crystal; symmetry; system; theory; result
Ag2MnSe3S; Pc; -; r2SCAN+rVV10; E_form -0.35 eV per atom
Ti3BO; Cmcm; -; DFT (r2SCAN); E_form -1.49 eV per atom
TlTeF5; Pnma; -; hybrid DFT (HSE06); theoretical energy band gap 5.78 eV
CaNi2H2; I4/mmm; start: r²SCAN; G₀W₀@r2SCAN; "quasiparticle residue Z_F at the Fermi surface in G₀W₀ starting from r2SCAN 0.57; Fermi-level band narrowing in r2SCAN-based single-shot GW 23 %; occupied bandwidth from G₀W₀ on top of r²SCAN 10.27 eV"
FeCoAl2; P4/mmm; -; DFT-PBEsol; B_0 193 GPa
Mg2ZrAu; Pmc21; -; DFT (r2SCAN); magnetic moment per atom 0.00 μ_B/atom
Nd2MgIrO6; P2_1/c; -; DFT (r2SCAN); B_0 173 GPa
Co4IrGa8; P4/mmm; -; DFT (r2SCAN); "current spin polarization along the optimal direction 17 %; maximum altermagnetic spin splitting 0.60 eV; average AM spin splitting 0.084 eV; energy of the lowest non-altermagnetic order relative to the lowest altermagnetic order 16.9 meV per magnetic atom"